{"formula": "tetragonal CaCoP₂Rh", "sg": "I-4m2", "case": "+1.5% [110]/[001] shear strain", "xc": "r2SCAN meta-GGA", "remark": "without LO-TO splitting", "highest-frequency Γ mode without LO–TO splitting [cm-1]": 360}
{"formula": "Mg2RuSn", "sg": "P63/mmc", "xc": "GGA-PBEsol", "remark": "without LO-TO splitting", "highest-frequency Γ mode without LO–TO splitting [cm-1]": 290}
{"formula": "monoclinic AuSe₂Y", "sg": "C2/m", "xc": "GGA-PBEsol", "remark": "without LO-TO splitting", "highest-frequency Γ mode without LO–TO splitting [cm-1]": 259}
{"formula": "HfPdGeSi", "sg": "Pmn21", "xc": "PET-MAD-S 1.6 (machine-learned potential)", "remark": "without LO-TO splitting", "highest-frequency Γ mode without LO–TO splitting [cm-1]": 347}
{"formula": "orthorhombic Mo₂Ti", "sg": "Fmmm", "xc": "r2SCAN meta-GGA", "remark": "without LO-TO splitting", "highest-frequency Γ mode without LO–TO splitting [cm-1]": 246}
{"formula": "orthorhombic C₄CaY", "sg": "Cmmm", "case": "+2% uniaxial deformation along [001]", "xc": "PET-MAD-S 1.6 (machine-learned potential)", "remark": "without LO-TO splitting", "highest-frequency Γ mode without LO–TO splitting [cm-1]": 1840}
{"formula": "tetragonal AgO₂Sr", "sg": "P4/mmm", "case": "+1.6% uniaxial deformation along [001]", "xc": "GGA-PBEsol", "remark": "without LO-TO splitting", "highest-frequency Γ mode without LO–TO splitting [cm-1]": 568}
{"formula": "D022 Ni₃Ta", "case": "(100) in-plane biaxial strain of +1.2%", "xc": "EAM (force field)", "remark": "without LO-TO splitting", "highest-frequency Γ mode without LO–TO splitting [cm-1]": 286}
{"formula": "La2AuO2", "sg": "I4/mmm", "xc": "MACE-MPA-0 (machine-learned potential)", "remark": "without LO-TO splitting", "highest-frequency Γ mode without LO–TO splitting [cm-1]": 390}
{"formula": "rhombohedral GaIn₃SSe₃", "sg": "R3m", "case": "+4.5% [1-100]/[0001] shear strain", "xc": "r²SCAN+D3(BJ)", "remark": "without LO-TO splitting", "highest-frequency Γ mode without LO–TO splitting [cm-1]": 279}
{"formula": "tetragonal In₃Ti", "sg": "I4/mmm", "xc": "HSE12s", "remark": "without LO-TO splitting", "highest-frequency Γ mode without LO–TO splitting [cm-1]": 201}
{"formula": "Ga3PSb2", "sg": "P3m1", "xc": "r2SCAN meta-GGA", "remark": "without LO-TO splitting", "highest-frequency Γ mode without LO–TO splitting [cm-1]": 345}
{"formula": "tetragonal Al₂CaZn₂", "sg": "P4/mmm", "xc": "optPBE-vdW", "remark": "without LO-TO splitting", "highest-frequency Γ mode without LO–TO splitting [cm-1]": 289}
{"formula": "rhombohedral Hf₂NZn", "sg": "R-3m", "case": "(0001) in-plane biaxial strain of -1.2%", "xc": "r2SCAN meta-GGA", "remark": "without LO-TO splitting", "highest-frequency Γ mode without LO–TO splitting [cm-1]": 540}
{"formula": "rhombohedral CaO₆Sb₂Sn", "sg": "R3", "case": "+2.25% [1-100]/[0001] shear strain", "xc": "r2SCAN meta-GGA", "remark": "doubtful; without LO-TO splitting", "highest-frequency Γ mode without LO–TO splitting [cm-1]": 719}
{"formula": "hexagonal In₃MgPd₂", "sg": "P6/mmm", "xc": "r2SCAN meta-GGA", "remark": "without LO-TO splitting", "highest-frequency Γ mode without LO–TO splitting [cm-1]": 242}